Crystal  Symmetry  System  Theory  Remark  Result
oxygen interstitial in melt-quenched amorphous InGaZnO4 (3 K/ps)  -  at a site where it rests at charge 0 as a peroxide ion, with O bonded to Ga at 2.06 Å, In at 2.37 Å, In at 2.44 Å, and O bonded to Ga at 1.86 Å, In at 2.44 Å  DFT (r2SCAN)  a learned potential made the glass; not checked against measurements, and a related check on crystals missed; a single hole may be bound too weakly; one site in one model; includes a lasting rearrangement of the glass  U_eff -0.68 eV
alpha-aluminum oxide  -  C–H defect pair (C_Al–H_i), charge +1, spin 1/2, about C1 symmetry, nucleus: O with 1 C at 1.39 Å and 3 Al at 1.95 to 2.22 Å, 1.39 Å from the atom with the most spin  r2SCAN on HSE06 geometries  this charge is never the stable one  eQV_zz/h at the ¹⁷O nucleus -9.00 MHz; atomic spin population (Voronoi partitioning) 0.066 electrons
cell of 16 MgO formula units in the NaCl structure with 4 Be substituting for Mg  -  one quasi-random cell, (001) film clamped to the lattice of TiN, space group P1, pseudocubic axes a ≤ b  PBEsol on r2SCAN+rVV10 geometries  this method missed its lab check  ion-clamped dielectric constant in the a direction 3.19; ε∞ along b 3.20; ε∞ along c 3.16
aqueous cleavage of the Si-O bond of Si(CH3)3-OSiH3 (a cluster model of a low-k organosilicate) by H2O2 (keeping its O-O bond)  -  3 additional explicit H₂O, etchant at 1 mol L⁻¹, associative reaction path  ωB97M-V/C-PCM//B3LYP-D4  this method missed its lab check; the change with temperature is unreliable  lg(k/s⁻¹) per bond from Eyring theory at 80 °C and c(etchant) = 1 mol/L -10.9
the gas-phase ion-pair formation e⁻ + BCl2(NMe3) → BCl2⁻ + NMe3⁺ + e⁻  -  -  r2SCAN-D4//ωB97X-D3(BJ)  not checked against measurements  thermodynamic threshold energy at 0 K 7.79 eV
amorphous In-Zn mixed oxide with a molar In-to-Zn ratio of 2:1  -  O atom (bonded to 3 In and 1 Zn; 3.56 Å from the defect) at interstitial H (charge -1; as a hydroxyl; nearest metals In at 2.6 Å, Zn at 2.7 Å, In at 2.7 Å, In at 2.7 Å and Zn at 2.8 Å)  LAK on r2SCAN geometries  such values missed their lab check; a learned potential made the glass; it may ionize in a larger cell; metals trap two of the electrons, and in HSE06 such forms are almost never as stable as charge +1  ¹⁷O NMR quadrupolar coupling parameter C_Q -1.69 MHz
gas-phase ion-pair formation e⁻ + InCl2(StBu) → InCl(StBu)⁺ + Cl⁻ + e⁻  -  -  B2GP-PLYP-D3(BJ)//ωB97X-D3(BJ)  not checked against measurements  thermodynamic threshold energy at 0 K 7.27 eV
gas-phase DEA reaction GeClI3 + e⁻ → GeClI2 + I⁻  -  -  r2SCAN-D4//ωB97X-D3(BJ)  not checked against measurements  thermodynamic threshold energy at 0 K -0.76 eV
BaPd2As2  P4/mmm  r2SCAN structure  LAK + Boltzmann transport with a constant mean free path  the same calculation in r2SCAN missed its lab check  ordinary low-field Hall coefficient RH for B ∥ a at 295 K (negative for electrons) 2.11 ×10⁻¹⁰ m³/C; ordinary weak-field Hall coefficient at 295 K with the field along the c axis (negative for electron-like carriers) -0.197 ×10⁻¹⁰ m³/C; ordinary RH at 295 K (low-field limit, directional average, negative if electron-like) 1.34 ×10⁻¹⁰ m³/C
aluminum nitride (AlN)  P63mc  ordered alloy with Ga substituting for 1 of 6 Al atoms, wurtzite, charge-neutral Al5GaN6 supercell, space group P31m, uniaxial tension along [0001], other stress components relaxed  DFT (r2SCAN)  -  true stress at 1% tensile strain 3.61 GPa; true stress at 2.5% tensile strain 9.13 GPa; true stress at 5% tensile strain 18.3 GPa; true stress at 7.5% tensile strain 26.7 GPa; true stress at 10% tensile strain 33.9 GPa; true stress at 12.5% tensile strain 38.9 GPa
bare ruthenium(0001)  -  reaction BuCHCH2 → C6H11* + H* (by C-H scission; BuCHCH2 = 1-hexene), 1.01 nm² supercell, gas pressure 10 Pa  transition-state theory on optB88-vdW//r2SCAN+rVV10  r2SCAN+rVV10 missed its lab check on sticking probabilities; assumes that the H is carried off  log10 of the site-normalized net reaction rate in s⁻¹ at 150 °C, with competing channels neglected 4.4; log10 of the site-normalized net reaction rate in s⁻¹ at 250 °C, with competing channels neglected 4.4; log10 of the site-normalized net reaction rate in s⁻¹ at 350 °C, with competing channels neglected 4.4; log10 of the site-normalized net reaction rate in s⁻¹ at 450 °C, with competing channels neglected 4.3
two-atom system of uncharged Ti and Ir in free space  -  lowest electronic state obtained, classical binary collision, repulsive part of the potential only, energy in the centre-of-mass frame  scalar-relativistic MP2  not checked against measurements; far from CCSD(T), as second order isn't enough  transport cross-section σtr at E = 100 eV 3.92 Å²; transport cross-section σtr at E = 300 eV 2.62 Å²; transport cross-section σtr at E = 1000 eV 1.52 Å²; transport cross-section σtr at E = 3000 eV 0.824 Å²
gas-phase reaction Si(OMe)3(OtBu) → Si(OMe)2(OtBu) + OMe  -  -  a collision-limit estimate on r2SCAN-D4//PBE0-D3(BJ)  not checked against measurements  log10 of an upper bound on the high-pressure rate constant in s⁻¹ at 200 °C -33.5; log10 of an upper bound on the high-pressure rate constant in s⁻¹ at 300 °C -24.2; log10 of an upper bound on the high-pressure rate constant in s⁻¹ at 400 °C -17.7
substitutional Si at the Ru site of the Σ5 (310)[001] symmetric tilt grain boundary in CsCl-type RuAl  -  one segregated atom for every 0.84 nm² of boundary  DFT (r2SCAN)  not checked against measurements  effect of solute on work of separation, per solute atom, Rice-Wang (positive = cohesion-enhancing, negative = embrittling), ground-state solute site on either fracture surface -1.49 eV; change in ideal work of separation per area, solute in its most stable free-surface site on either side -0.28 J/m²; free surface segregation energy E_seg (bulk RuAl substitutional reference, solute in its lowest-energy site on either fracture surface, exothermic negative) -3.15 eV
beta-silicon carbide  -  carbon–silicon divacancy (VC–VSi), 3C polytype, charge -1, spin 1/2, about Cs symmetry, nucleus: Si with 4 C at 1.83 to 1.91 Å, 1.83 Å from the atom with the most spin, mean of 2 alike  hybrid DFT (HSE06)  -  atomic spin population (Voronoi partitioning) 0.011 electrons; local s-channel spin population (PAW-sphere projection) -0.003 electrons; Np↑ − Np↓ in the atom's PAW sphere -0.007 electrons; atomic d spin population ρd (PAW sphere) 0.011 electrons
β-Ga2O3  C2/m  F on O's site next to a vacancy of Ga, charge -1, spin 1/2, on the Ga site with 4 O at a mean 1.84 Å and the O site with 3 Ga at a mean 1.91 Å, about Cs symmetry, nucleus: O with 4 Ga at 1.88 to 2.10 Å, 2.73 Å from the atom with the most spin, mean of 2 alike  DD-PBE0 on HSE06 geometries  -  isotropic part of the ¹⁷O hyperfine tensor -4.73 MHz; electron–nuclear dipolar coupling constant T for ¹⁷O (A∥ = A_iso + 2T) -4.62 MHz; eQV_zz/h at the ¹⁷O nucleus -2.28 MHz; atomic spin population (Voronoi partitioning) 0.023 electrons